{"formula": "Si with 35% Ge, doped with 10^19.4 cm⁻³ Ga, grown at 400 °C", "xc": "HSE (25% exact exchange in Si, 33% in Ge)", "acceptor level [eV]": 0.0368}
{"formula": "Na-doped SnS (10^18.41 cm⁻³) grown at 300 °C with an anion share of 1", "xc": "HSE (33% exact exchange)", "acceptor level [eV]": 0.00140}
{"formula": "cubic GaN, doped with 10^15.2 cm⁻³ Mg, grown at 800 °C with anion share 1 and 10^−1 bar of hydrogen, annealed at 800 °C", "xc": "VASP (PBEsol with hybrid band edges)", "remark": "hydrogen from H2 or its compound with the anion, whichever gives it the lower chemical potential", "acceptor level [eV]": 0.127}
{"formula": "ZnTe with 10% CdTe, doped with 10^17.9 cm⁻³ P, grown at 950 °C with anion share 0.48 and 10^−1 bar of hydrogen, annealed at 400 °C", "xc": "HSE (33% exchange) with PBEsol spin-orbit shift", "acceptor level [eV]": 0.0452}
{"formula": "CuScO2 doped to 10^20.7 cm⁻³ with magnesium, grown at 1100 °C in 10^−2 bar of hydrogen with anion and copper shares of 1 and 0.5 respectively, and subsequently annealed at 400 °C", "xc": "Our DFT code (r2SCAN)", "remark": "hydrogen from H2 or its compound with the anion, whichever gives it the lower chemical potential", "acceptor level [eV]": 0.256}
{"formula": "CuGaSe2 (dopant: Zn, doping density: 10^20.7/cm³, growth: 950 °C at anion share 0.85 and Cu share 1)", "xc": "Our DFT code (r2SCAN)", "acceptor level [eV]": 0.0408, "log10 of the solubility per cm³": 21.29, "supersaturation [eV]": -0.168}
{"formula": "Mg-doped (10^16.2 cm⁻³) cubic GaN alloyed with 20% cubic AlN, grown at 950 °C under 10^0 bar of hydrogen with an anion share of 1 and then annealed at 800 °C", "xc": "HSE (33% exact exchange)", "remark": "hydrogen from H2 or its compound with the anion, whichever gives it the lower chemical potential", "acceptor level [eV]": 0.497}
{"formula": "Cu2O, doped with 10^18 cm⁻³ K, grown at 750 °C with anion share 0.8", "xc": "VASP (PBEsol with hybrid band edges)", "acceptor level [eV]": 0.145, "log10 of the compensating charge per cm³": 18.74}
{"formula": "aluminum-doped 4H-SiC with a doping concentration of 10^20.45 cm⁻³, grown at 2200 °C, an anion share of 1 and a hydrogen pressure of 10^−1 bar", "xc": "HSE06 with charged-cell correction", "remark": "hydrogen from H2 or its compound with the anion, whichever gives it the lower chemical potential", "acceptor level [eV]": 0.213}
{"formula": "Be-doped BAs (10^19.34 cm⁻³) grown at 875 °C with an anion share of 0", "xc": "HSE (25% exact exchange, 33% in cubic BN)", "acceptor level [eV]": 0.0488}
{"formula": "Na-doped SnSe (10^18.25 cm⁻³) grown at 320 °C with an anion share of 1", "xc": "HSE (33% exact exchange)", "acceptor level [eV]": 0.00300}
{"formula": "Nb-doped WSe2 (10^20.7 cm⁻³) grown at 1100 °C with an anion share of 0.5", "xc": "HSE06 with charged-cell correction", "acceptor level [eV]": 0.139}
{"formula": "400 °C-annealed ZnTe with a CdTe content of 10% and phosphorus doping of 10^19 cm⁻³ (growth conditions: 950 °C, anion share 0.15, 10^0 bar hydrogen)", "xc": "HSE (33% exact exchange) with PBEsol spin-orbit shift", "acceptor level [eV]": 0.0452}
{"formula": "Si, doped with 10^20 cm⁻³ B, grown at 1200 °C with 10^−4 bar of hydrogen", "xc": "HSE (25% exact exchange in Si, 33% in Ge)", "acceptor level [eV]": 0.0283}
{"formula": "GeO2 with 40% SnO2, doped with 10^18.3 cm⁻³ Al, grown at 700 °C with anion share 0.9 and 10^−0.5 bar of hydrogen", "xc": "VASP (PBEsol with hybrid band edges)", "remark": "hydrogen from H2 or its compound with the anion, whichever gives it the lower chemical potential", "acceptor level [eV]": 0.597}
{"formula": "Zn-doped GaAs (10^17.65 cm⁻³) grown at 800 °C with an anion share of 1", "xc": "HSE (33% exact exchange) with PBEsol spin-orbit shift", "acceptor level [eV]": 0.0236}
{"formula": "Be-doped GaSb (10^19.65 cm⁻³) grown at 600 °C with an anion share of 0.54", "xc": "HSE (33% exact exchange) with PBEsol spin-orbit shift", "acceptor level [eV]": 0.0107}
{"formula": "800 °C-annealed GaN with an AlN content of 15% and strontium doping of 10^15.3 cm⁻³ (growth conditions: 1250 °C, anion share 0.6, 10^−2 bar hydrogen)", "xc": "VASP (PBEsol)", "remark": "hydrogen from H2 or its compound with the anion, whichever gives it the lower chemical potential", "acceptor level [eV]": 0.565}
{"formula": "Ge, doped with 10^20.4 cm⁻³ Ga, grown at 400 °C", "xc": "HSE (25% exact exchange in Si, 33% in Ge)", "acceptor level [eV]": 0.00983}
{"formula": "GeO2 grown in a hydrogen ambient (10^−0.5 bar, 1100 °C, anion share 0.9) with Al at a doping level of 10^18.3 cm⁻³ and given a post-growth anneal at 1100 °C", "xc": "VASP (PBEsol with hybrid band edges)", "remark": "hydrogen from H2 or its compound with the anion, whichever gives it the lower chemical potential", "acceptor level [eV]": 0.313}
{"formula": "Nb-doped MoSe2 (10^19.78 cm⁻³) grown at 1100 °C with an anion share of 0.7", "xc": "HSE06 with charged-cell correction", "acceptor level [eV]": 0.151}
{"formula": "As-doped ZnTe (10^19.33 cm⁻³) grown at 1000 °C with an anion share of 0.42", "xc": "HSE (33% exchange) with PBEsol spin-orbit shift", "acceptor level [eV]": 0.0481}
{"formula": "Ga2O3 grown in a hydrogen ambient (10^0 bar, 750 °C, anion share 1) with Mg at a doping level of 10^19.3 cm⁻³", "xc": "Our DFT code (r2SCAN)", "remark": "hydrogen from H2 or its compound with the anion, whichever gives it the lower chemical potential", "acceptor level [eV]": 0.385}
{"formula": "Mg-doped cubic AlN (10^19 cm⁻³) grown at 750 °C with an anion share of 0.7", "xc": "VASP (PBEsol)", "acceptor level [eV]": 0.252}
{"formula": "GaP, doped with 10^17.4 cm⁻³ Mg, grown at 850 °C with anion share 0.7", "xc": "HSE (33% exact exchange) with charged-cell correction", "acceptor level [eV]": 0.0392}
{"formula": "gallium-doped Ge–1% Si alloy grown at 750 °C with a dopant concentration of 10^20.48 cm⁻³", "xc": "HSE (25% exact exchange in Si, 33% in Ge)", "acceptor level [eV]": 0.0102}
{"formula": "sulfur-doped CuI containing 20 mol% CuBr, with a dopant concentration of 10^16.5 cm⁻³, grown at 350 °C and anion share 0.74", "xc": "HSE (33% exact exchange) with PBEsol spin-orbit shift", "acceptor level [eV]": 0.400}
{"formula": "(Li, Cd)-codoped CuI (10^15.1 and 10^15 cm⁻³, respectively) grown at 290 °C and an anion share of 0.85", "xc": "HSE (33% exact exchange) with PBEsol spin-orbit and vibrational edge shifts", "acceptor level [eV]": 0.150}
{"formula": "Nb-doped WS2 (10^20.67 cm⁻³) grown at 1100 °C with an anion share of 0.9", "xc": "HSE06 with charged-cell correction", "acceptor level [eV]": 0.177}
{"formula": "ZnO grown in a hydrogen ambient (10^0 bar, 1300 °C, anion share 1) with Li at a doping level of 10^19.5 cm⁻³ and given a post-growth anneal at 1100 °C", "xc": "VASP (PBEsol with hybrid band edges)", "remark": "hydrogen from H2 or its compound with the anion, whichever gives it the lower chemical potential", "acceptor level [eV]": 0.400}
{"formula": "sodium-doped CdTe containing 8 mol% MgTe, with a dopant concentration of 10^17 cm⁻³, grown at 800 °C and anion share 0.65", "xc": "HSE (33% exact exchange) with PBEsol spin-orbit shift", "acceptor level [eV]": 0.0682}
{"formula": "Al-doped 4H-SiC (10^20.2 cm⁻³) grown at 2200 °C with an anion share of 1", "xc": "HSE06 with charged-cell correction", "acceptor level [eV]": 0.213}